Ba3SrNb2O9 in P-3m1, O-site As (As_O) (6-fold site), 1 of 18 replaced by mBEEF (remark: doubtful: it includes the strain energy of another functional's geometry) -> substitution energy 6.60 eV
1T-zirconium ditelluride by BEEF-vdW (remark: doubtful) -> density of states within about 0.4 eV of the Fermi level 0.308 states/eV per atom
Cs3LaI6 in P4_2/m, I-site Cl (Cl_I) (5-fold site), 1 of 24 replaced by DFT (r2SCAN) -> computed widest gap near the Fermi level 3.672 eV, computed gap between filled and empty levels 3.672 eV
MnFe3PtPd, film, in (110) orientation,, with a thickness of about 8 Å, orientation given in the ordered crystal's own axes by HSE12 -> density of states within about 0.2 eV of the Fermi level 0.245 states/eV per atom, spin polarisation near the Fermi level -24.56 %, largest spin moment on one atom 4.179 μB
WCo2Ni(100) in I4/mmm, slab thickness = 3.6 Å by DFT (r2SCAN) -> mean distance to the nearest neighbour 2.416 Å, distance between the film's outermost nuclei 1.948 Å, shortest distance between two atoms 2.411 Å
Rh2PtIn in P4/mmm, Zn substituting for In, 1 in 8 by r2SCAN+D3(BJ)-ATM+SOC -> substitution energy 0.38 eV
Ag6SiSO8 in I41/amd, Cu substituting for Ag (5-fold site), 1 in 12 by PBE0 -> computed gap between filled and empty levels 1.904 eV
scandium(III) selenide(001) in Fddd, slab thickness = 5.7 Å by hybrid DFT (HSE06) -> computed band gap 2.17 eV; vs observed: bulk Sc2Se3 (Fddd): band gap 2.13 eV
Y4ScCu5(101) in P4/mmm, slab thickness = 13.3 Å by HSE12s -> density of states within about 0.2 eV of the Fermi level 0.581 states/eV per atom
ordered TaMoS0.5Se3.5 in Pm, Se-site Bi (Bi_Se) (site 4 of 7), 1 of 14 replaced by r2SCAN+D3(BJ) -> lattice constant a 5.824 Å, lattice constant b 3.318 Å, lattice constant c 13.17 Å, mean distance from the doped site to its 3 nearest neighbours 2.992 Å, change in volume per atom 1.188 %
MnSn2O2Cl2, 2D slab by DFT (r2SCAN) -> ionization energy 5.40 eV
Nb6RuAu in Pm-3, neutral missing Nb atom (v_Nb), 32-atom supercell, elemental reference states by DFT-PBEsol -> formation energy 3.10 eV
MgIr2In in P4/mmm, neutral Mg antisite on the Ir site (Mg_Ir), 32-atom supercell, elemental reference states by DFT-PBEsol -> formation energy -0.14 eV
RhPdAs in P4/nmm, (100) surface, 3.9 Å film by r2SCAN+D3(BJ)-ATM -> density of states within about 0.2 eV of the Fermi level 0.423 states/eV per atom
Ag2Cu7 in C2/m by DFT (r2SCAN) -> lattice constant a 10.77 Å, lattice constant b 2.664 Å, lattice constant c 8.322 Å
Ag2ClF2 in Fddd, Cl-site Se (Se_Cl), 1 of 6 replaced by SOGGA -> density of states within about 0.4 eV of the Fermi level 0.530 states/eV per atom
Zr3S(100) in I-4, slab thickness = 10.7 Å by PET-OMat-S (machine-learned potential) -> surface energy 1.38 J/m²
palladium diselenide in Pa-3, Pd-site Ga (Ga_Pd), 1 of 8 replaced by DFT (r2SCAN) -> substitution energy 0.20 eV
RhPtNiAl3 in P4mm, Al-site Zn (Zn_Al) (next to 5 Al, 4 Ni and 4 Pt), 1 of 12 replaced by DFT-PBEsol -> density of states within about 0.4 eV of the Fermi level 0.389 states/eV per atom
HgZn2S3 in P3m1 by PET-OMat-S+D3(BJ) (machine-learned potential) -> volume 21.4 Å³ per atom
SrBiO3 in R3, neutral Sr vacancy (site 2 of 2), 30-atom cell by DFT-PBEsol (remark: doubtful: the cell isn't fully relaxed) -> net spin moment of the cell 0.536 μB, largest spin moment on one atom 0.070 μB
Mg2Zn3Se2Te3 in R3m, (11-20) surface, 8.5 Å film by DFT (LDA) -> ionization energy 5.65 eV
Ba2PoMnO6 in Fm-3m by PBEsol+SOC (remark: not the ground state) -> largest spin moment on one atom 2.761 μB, largest orbital moment on one atom, in size 0.031 μB
Zr6C5O in C2/m, neutral missing C atom (v_C) (site 2 of 3), 36-atom supercell, elemental reference states by hybrid DFT (HSE06) (remark: doubtful: it includes the strain energy of another functional's geometry) -> formation energy 1.68 eV
Sr2Pt3AgGe4 in C222 by DFT-PBEsol -> density of states within about 0.4 eV of the Fermi level 0.454 states/eV per atom
Cs4FeO3 in P-1, neutral O self-interstitial (O_i), 32 atoms per supercell by GW (G0W0@r2SCAN) (remark: doubtful) -> computed widest gap near the Fermi level 1.586 eV
Ta8Sn(100) in I4/mmm, slab thickness = 9.8 Å by hybrid DFT (HSE06) -> work function 4.01 eV
ScTiSi in P4/nmm, (001) surface, 7.2 Å film by optPBE-vdW -> density of states within about 0.2 eV of the Fermi level 0.753 states/eV per atom
BaCaBiBr in R-3m, neutral missing Bi atom (v_Bi), 32 atoms per supercell by DFT (r2SCAN) -> mean outward shift of the defect site's first shell of neighbours -0.112 Å, largest shift of a host atom 0.156 Å
MgPb4S4Se in Imm2, (100) surface, 6.1 Å film by mBEEF -> work function 4.31 eV
CsLiMgS2(100) in I-4m2, slab thickness = 8.3 Å by hybrid DFT (HSE06) -> surface energy 0.44 J/m²
Lu3TeSe2H3 in R32 by DFT (r2SCAN) -> hole mass (harmonic mean over directions) 0.202 m_e, shear modulus (Hill average) 63.99 GPa, Young's modulus (Hill average) 152.7 GPa, energy of mixing from LuTeH and LuSeH in the P-6m2 structure 26.20 meV/atom, Poisson's ratio (Hill average) 0.193, longitudinal speed of sound in a polycrystal 4.309 km/s